Calculated properties

Task: estimate the PET-MAD, by classical dynamics result for Hf3 N1 [R-3c] (element: N, temperature: 2000, vacancies: 2) (remark: an upper limit).
Answer: log10 of N's tracer diffusion coefficient (or its upper limit) at 2000 K with 2% of its sites empty, in dynamics under a universal potential -7.85 cm²/s